DFT results

* La5PAs4 (Immm), (010) surface, 12.2 Å film: HSE (remark: doubtful: the gap is so narrow that the bands may be crossed or inverted) calculated lowest direct bandgap 0.131 eV
* monoclinic Ge4Si (C2/m): r²SCAN volume 22.2 Å^3/atom